Calculated properties

Task: estimate the PBEsol result for NaBaHgBi [F-43m] (remark: without LO-TO splitting).
Answer: top optical phonon 122 cm-1

Task: estimate the PBEsol result for BaLa2SnO6 [P2_1/c] (remark: without LO-TO splitting).
Answer: top optical phonon 592 cm-1

Q: What does PBEsol give for Cd3Hg2S4Se [I-4m2] (remark: without LO-TO splitting)?
A: The top optical phonon is 279 cm-1.

Task: estimate the PET-OMAD-S (machine-learned potential) result for VCuAl [P4/nmm] (remark: without LO-TO splitting).
Answer: top optical phonon 322 cm-1

Q: What does PET-OMAD-S (machine-learned potential) give for TiV2WN2 [Imm2] (remark: without LO-TO splitting)?
A: The top optical phonon is 674 cm-1.

Task: estimate the PBEsol result for NaSrAs [F-43m] (remark: without LO-TO splitting).
Answer: top optical phonon 161 cm-1

Task: estimate the MACE-MPA-0 (machine-learned potential) result for PtZn3 [Pmmn] (remark: without LO-TO splitting).
Answer: top optical phonon 202 cm-1

Q: What does PBEsol give for AuAlS2 [R-3m] (remark: without LO-TO splitting)?
A: The top optical phonon is 473 cm-1.

Task: estimate the PET-OMat-S (machine-learned potential) result for KLiPdCl6 [P312] (remark: without LO-TO splitting).
Answer: top optical phonon 331 cm-1

Q: What does SevenNet-0 (machine-learned potential) give for magnesium pyrovanadate (Mg2V2O7) [C2/m] (remark: without LO-TO splitting)?
A: The top optical phonon is 910 cm-1.

Q: What does PBEsol give for Fe3Ir [Pmmn] (remark: doubtful; without LO-TO splitting)?
A: The top optical phonon is 324 cm-1.

Q: What does PBEsol give for Ti2CoGa3 [P6_3/mmc] (remark: without LO-TO splitting)?
A: The top optical phonon is 362 cm-1.

Q: What does PBEsol give for WCo4Al [P-3m1] (remark: without LO-TO splitting)?
A: The top optical phonon is 426 cm-1.

Q: What does SevenNet-l3i5+D3(BJ) (machine-learned potential) give for KC2N5H4O6 [P1] (remark: doubtful: it relaxed to a cell whose proportions differ from the given one's by over 8%; without LO-TO splitting)?
A: The top optical phonon is 3665 cm-1.

Q: What does PET-OMAD-S (machine-learned potential) give for SrY3In2 [Pmc21] (remark: without LO-TO splitting)?
A: The top optical phonon is 173 cm-1.

Task: estimate the PBEsol result for CaPd4In2 [I4/mcm] (remark: without LO-TO splitting).
Answer: top optical phonon 222 cm-1

Task: estimate the PET-OMat-S (machine-learned potential) result for MgCuP [P-62m] (remark: without LO-TO splitting).
Answer: top optical phonon 321 cm-1

Task: estimate the PET-OMat-S (machine-learned potential) result for Sc2FeCo3 [P6_3/mmc] (remark: without LO-TO splitting).
Answer: top optical phonon 300 cm-1

Task: estimate the PBEsol result for TiZnBi [I4/mmm] (remark: without LO-TO splitting).
Answer: top optical phonon 261 cm-1

Task: estimate the rVV10 result for NiCO5 [P1] (remark: without LO-TO splitting).
Answer: top optical phonon 1431 cm-1

Q: What does MACE-MPA-0 (machine-learned potential) give for Pb5CdSe6 [C2/m] (remark: without LO-TO splitting)?
A: The top optical phonon is 141 cm-1.

Task: estimate the MACE-MPA-0 (machine-learned potential) result for Al4PAs2Sb [I-42m] (remark: without LO-TO splitting).
Answer: top optical phonon 382 cm-1

Task: estimate the SevenNet-l3i5 (machine-learned potential) result for TaNb8 [I4/mmm] (remark: without LO-TO splitting).
Answer: top optical phonon 191 cm-1

Task: estimate the PBEsol result for La3AuAg3 [Imm2] (remark: without LO-TO splitting).
Answer: top optical phonon 156 cm-1